With ωB97M-V//r2SCAN+rVV10, we obtain for the reaction Si-H* + Hf(MeCp)2Me(OMe) → Si-Hf(MeCp)2(OMe)* + CH4 (Hf(MeCp)2Me(OMe) = methoxo(methyl)bis(methylcyclopentadienyl)hafnium) on 2×1 reconstruction of Si(100) with one NH2 and one H coadsorbed on each dimer and NH2 at the same end of every dimer in a row (1.18 nm² periodic slab model) (remark: r2SCAN+rVV10 missed its lab check on barriers) a transition-state energy (relative to the separated reactants) of 0.91 eV.
Calculations on MoF6 adsorbed on clean rhodium (111) surface (surface cell area 0.99 nm², p = 10 Pa) with transition-state theory on optB88-vdW//r2SCAN+rVV10 (remark: not checked against measurements; its electronic state is in doubt; r2SCAN+rVV10's magnetism here may be an artefact) yield a log10 of the equilibrium fractional coverage by the intact molecule, ignoring reactions (250 °C) of -1.9.
With transition-state theory on rev-vdW-DF2//r2SCAN+rVV10, we obtain for the reaction [C6H6N]* + Hf(OiPr)4 → OiPr* + [C6H6N]Hf(OiPr)3 (Hf(OiPr)4 = tetraisopropoxohafnium) at a full inhibitor layer of aniline (bound by aniline + OH* → C6H6N* + H2O; 4.2 per nm²) on amorphous HfO2 with 6.7 OH per nm² (1.19 nm² cell, gas at 10 Pa) (remark: not checked against measurements; crowded by its periodic images; from a constrained structure, not a true saddle; one patch of a glass that a learned potential made; the separated products may be too high; with estimated vibrations) a log10 of the net rate per site in s⁻¹, ignoring competing reactions (150 °C) of -17.1, a log10 of the net rate per site in s⁻¹, ignoring competing reactions (250 °C) of -14.9 and a log10 of the net rate per site in s⁻¹, ignoring competing reactions (350 °C) of -13.3.
Calculations on tetrakis(dimethylamido)hafnium adsorbed on a full inhibitor layer of phenylphosphonic acid (bound by PhPO3H2 → PC6H6O3* + ½ H2; 2.0 per nm²) on clean tungsten (110) surface (surface cell area 1.48 nm², p = 10 Pa) with transition-state theory on optB88-vdW//r2SCAN+rVV10 (remark: not checked against measurements; with estimated vibrations) yield a log10 of the equilibrium fractional coverage by the intact molecule, ignoring reactions (250 °C) of -5.3.
Calculations on the reaction Mo(NtBu)2(NMe2)* + H2 → MoH(NtBu)2* + HNMe2 on hydroxylated monoclinic ZrO2(-111), with 4.5 bridging OH per nm², carrying the product of O-H* + Mo(NtBu)2(NMe2)2 → O-Mo(NtBu)2(NMe2)* + HNMe2 (1.33 nm² cell, gas at 10 Pa) with transition-state theory on optB88-vdW//r2SCAN+rVV10 (remark: not checked against measurements) yield a Arrhenius activation energy of the reaction from the adsorbed state (250 °C) of 1.72 eV, a log10 of the rate constant of the reaction from the adsorbed state in s⁻¹ (250 °C) of -5.9, a log10 of the reverse rate constant in s⁻¹ (250 °C) of -1.5, a Arrhenius activation energy of desorption of the gaseous product (250 °C) of 0.81 eV, a log10 of the rate constant of desorption of the gaseous product in s⁻¹ (250 °C) of 9.8 and a log10 of the reaction probability per collision (250 °C) of -18.7.
Calculations on the reaction Hf(NMe2)4 → C8H23HfN4* + H* (by C-H scission; Hf(NMe2)4 = tetrakis(dimethylamido)hafnium) at a full inhibitor layer of (dimethylamino)trimethylsilane (bound by SiMe3(NMe2) → SiC4H12N* + CH3*; 1.1 per nm²) on bare WC(0001), ending in W (0.88 nm² cell, gas at 10 Pa) with transition-state theory on rev-vdW-DF2//r2SCAN+rVV10 (remark: not checked against measurements; from a constrained structure, not a true saddle; with estimated vibrations) yield a Arrhenius activation energy of the reaction from the adsorbed state (250 °C) of 0.46 eV, a log10 of the rate constant of the reaction from the adsorbed state in s⁻¹ (250 °C) of 3.9 and a log10 of the reaction probability per collision (250 °C) of -7.8.
With transition-state theory on r2SCAN+rVV10, we obtain for the reaction O-H* + HfCl4 → O-HfCl3* + HCl at a full inhibitor layer of trimethoxy(propyl)silane (bound by Si(nPr)(OMe)3 + H* → SiC5H13O2* + CH4O; 2.0 per nm²) on amorphous WO3 with 4.1 OH per nm² (a model of tungsten's native oxide) (1.46 nm² cell, gas at 10 Pa) (remark: not checked against measurements; a higher saddle may lie on the way; an unconfirmed saddle; one patch of a glass that a learned potential made; with estimated vibrations) a log10 of the net rate per site in s⁻¹, ignoring competing reactions (150 °C) of -4.2, a log10 of the net rate per site in s⁻¹, ignoring competing reactions (250 °C) of -3.5 and a log10 of the net rate per site in s⁻¹, ignoring competing reactions (350 °C) of -3.1.
With r2SCAN+rVV10, we obtain for the reaction Cl* + SiH3Cl → H* + SiH2Cl2 on Si0.5Ge0.5(100)-(2×1) slab with one Cl adsorbed on each atom of the surface dimers (1.22 nm² periodic slab model) (remark: not checked against measurements; one random arrangement of the alloy) a reaction energy (from the separated reactants to the adsorbed products) of -0.15 eV, a reaction energy (from the separated reactants to the separated products) of -0.11 eV and a desorption energy of the gaseous product of 0.04 eV.
With transition-state theory on r2SCAN+rVV10, we obtain for the reaction Ru(tmm)(CO)3 → Ru(tmm)(CO)2* + CO* (Ru(tmm)(CO)3 = tricarbonyl(trimethylenemethane)ruthenium) at a full inhibitor layer of trichloro(propyl)silane (bound by Si(nPr)Cl3 → SiC3H7Cl2* + Cl*; 2.0 per nm²), less one molecule per cell, on clean copper (111) surface (surface cell area 1.48 nm², p = 10 Pa) (remark: not checked against measurements; a higher saddle may lie on the way; the inhibitors move aside, over an unknown barrier; the product can fall back, so it assumes a further step that takes 1 s; with estimated vibrations) a log10 of the net rate per site in s⁻¹, ignoring competing reactions (150 °C) of 2.8.
With rev-vdW-DF2//r2SCAN+rVV10, we obtain for the reaction MoF6 → MoF5* + F* at a full inhibitor layer of pyridine (bound by pyridine → C5H4N* + ½ H2; 4.6 per nm²) on clean molybdenum (110) surface (1.54 nm² periodic slab model) (remark: not checked against measurements; from a constrained structure, not a true saddle; the top may be a constrained point on the way into the layer) a transition-state energy (relative to the separated reactants) of -0.48 eV and a shift of the transition-state energy by the inhibitor (inhibited less uninhibited surface, each at its best site) of 2.07 eV.
With transition-state theory on r2SCAN+rVV10, we obtain for the reaction C4H11O3Si* + H2 → Si(nBu)(OH)3 + H* at a full inhibitor layer of butyltrihydroxysilane (bound by Si(nBu)(OH)3 → SiC4H11O3* + ½ H2; 5.6 per nm²) on pristine TiN(100) (surface cell area 1.78 nm², p = 10 Pa) (remark: this method missed its lab check on layers' densities and losses; a higher saddle may lie on the way) a Arrhenius activation energy of the reaction from the adsorbed state (250 °C) of 2.90 eV, a log10 of the prefactor of the reaction from the adsorbed state in s⁻¹ (250 °C) of 9.8, a log10 of the rate constant of the reaction from the adsorbed state in s⁻¹ (250 °C) of -18.1, a log10 of the reverse rate constant in s⁻¹ (250 °C) of 10.3 and a log10 of the reaction probability per collision (250 °C) of -30.2.
Calculations on the reaction C10H23OSi* + H2 → C10H24OSi + H* at a full inhibitor layer of (dimethylamino)dimethyl(octyl)silane (bound by SiMe2(nOct)(NMe2) + H* → SiC10H23* + C2H7N; 2.7 per nm²) on amorphous Al2O3 with 7.2 OH/nm² (1.11 nm² periodic slab model) with optB88-vdW//r2SCAN+rVV10 (remark: r2SCAN+rVV10 missed its lab check on layers' densities and losses; crowded by its periodic images; one patch of a glass that a learned potential made; the slab has a lower form) yield a transition-state energy (relative to the separated reactants) of 1.71 eV.
Calculations on a full inhibitor layer of pyridine (bound by pyridine → C5H4N* + ½ H2) on distorted cubic TaN(100), bare (lateral cell area 1.54 nm², 5.2 molecules per square nanometre) with RPBE//r2SCAN+rVV10 (remark: r2SCAN+rVV10 missed its lab check on layers' densities and losses; its electronic state is in doubt; r2SCAN+rVV10's magnetism here may be an artefact) yield a mean reaction energy per molecule of -0.19 eV.
Calculations on H2 adsorbed on Cu2O(100), 5.6 bridging OH per nm², as native-oxide model for Cu, with O-WF5* from WF6 + O-H* → O-WF5* + HF (surface cell area 1.43 nm², p = 10 Pa) with transition-state theory on optB88-vdW//r2SCAN+rVV10 (remark: not checked against measurements) yield a log10 of the equilibrium fractional coverage by the intact molecule, ignoring reactions (250 °C) of -7.7.
Calculations on the reaction O-[C3H9Si]* + Ru(EtCp)(dmpd) → O-Ru(EtCp)* + [C3H9Si]dmpd (Ru(EtCp)(dmpd) = (2,4-dimethylpentadienyl)(ethylcyclopentadienyl)ruthenium) at a full inhibitor layer of (dimethylamino)trimethylsilane (bound by SiMe3(NMe2) + H* → SiC3H9* + C2H7N; 2.8 per nm²), less one molecule per cell, on amorphous SiO2 with 4.1 OH/nm² (surface cell area 1.45 nm², p = 10 Pa) with transition-state theory on ωB97M-V//r2SCAN+rVV10 (remark: not checked against measurements; a higher saddle may lie on the way; from a constrained structure, not a true saddle; one patch of a glass that a learned potential made; the slab has a lower form; with estimated vibrations) yield a log10 of the rate constant of the reaction from the adsorbed state in s⁻¹ (250 °C) of -14.0.
Calculations on the reaction MoCl5 → MoCl4* + Cl* on Co(0001), with a full layer of H in fcc hollows (0.84 nm² cell) with r2SCAN+rVV10 (remark: not checked against measurements; a product has no bond to the surface, and might desorb) yield a reaction energy (from the separated reactants to the adsorbed products) of -0.27 eV.
Calculations on the reaction Ru(C5H5)(CO)2* + H2 → RuH(CO)2* + CpH on a-Ta2O5 with 4.7 OH nm⁻², bearing O-Ru(C5H5)(CO)2* from O-H* + CpRu(CO)2Et → O-Ru(C5H5)(CO)2* + C2H6 (1.27 nm² periodic slab model) with HSE06-D3(BJ)//r2SCAN+rVV10 (remark: not checked against measurements; one patch of a glass that a learned potential made; other bonds change too; the gaseous product is hardly bound there; the slab has a lower form) yield a reaction energy (from the separated reactants to the adsorbed products) of 1.07 eV.
With transition-state theory on r2SCAN+rVV10, we obtain for the reaction O-[C4H12NSi]* + MoCl5 → O-MoCl4* + [C4H12NSi]Cl at a full inhibitor layer of bis(dimethylamino)dimethylsilane (bound by SiMe2(NMe2)2 + H* → SiC4H12N* + C2H7N; 2.0 per nm²) on β-Si3N4(0001) with surface group densities of 6.0 nm⁻² (OH) and 6.0 nm⁻² (NH) (surface cell area 1.50 nm², p = 10 Pa) (remark: not checked against measurements; an unconfirmed saddle; the slab has a lower form; with estimated vibrations) a log10 of the prefactor of the reaction from the adsorbed state in s⁻¹ (400 °C) of 12.2 and a log10 of the rate constant of the reaction from the adsorbed state in s⁻¹ (400 °C) of -14.3.
Calculations on the reaction MoO2Cl2 → MoO2Cl* + Cl* at a full inhibitor layer of butanethiol (bound by BuSH + OH* → C4H9S* + H2O; 5.7 per nm²), less one molecule per cell, on wurtzite CoO(0001) with 5.7 bridging OH per nm² (a model of native cobalt oxide) (surface cell area 1.40 nm², p = 10 Pa) with transition-state theory on rev-vdW-DF2//r2SCAN+rVV10 (remark: not checked against measurements; from a constrained structure, not a true saddle; the top may be a constrained point on the way into the layer; this method nearly closes the oxide's gap; with estimated vibrations) yield a log10 of the rate constant of the reaction from the adsorbed state in s⁻¹ (400 °C) of 8.9.
With HSE06-D3(BJ)//r2SCAN+rVV10, we obtain for bis(ethylcyclopentadienyl)ruthenium adsorbed on a full inhibitor layer of acetic acid (bound by AcOH + OH* → C2H3O2* + H2O; 4.1 per nm²) on a-MoO3 with 4.1 OH/nm² (Mo native oxide model) (1.46 nm² periodic slab model) (remark: not checked against measurements; a structure isn't fully relaxed; its electronic state is in doubt; one patch of a glass that a learned potential made; the reference layer relaxed to a lower form) a molecular adsorption energy (negative if bound) of -0.75 eV.
With r2SCAN+rVV10, we obtain for the reaction MoCl5 → MoCl4* + Cl* on bare Ru(10-10) (0.92 nm² cell) (remark: r2SCAN+rVV10's magnetism here may be an artefact) a Bader charge of the reacting Mo atom at the transition state of 1.34 e and a Bader charge of the reacting Cl atom at the transition state of -0.47 e.